Calculations on nickel monoaluminide (space group Pm-3m, No. 221) (in tension along [111], other stresses relaxed) with r2SCAN (remark: past the first instability in r2SCAN) yield a length of the most stretched Ni–Al bond at 15% tensile strain of 2.849 Å, a length of the most stretched Ni–Al bond at 17.5% tensile strain of 2.911 Å, a length of the most stretched Ni–Al bond at 20% tensile strain of 2.973 Å, a length of the most stretched Ni–Al bond at 22.5% tensile strain of 3.035 Å, a length of the most stretched Ni–Al bond at 25% tensile strain of 3.097 Å and a length of the most stretched Ni–Al bond at 27.5% tensile strain of 3.158 Å.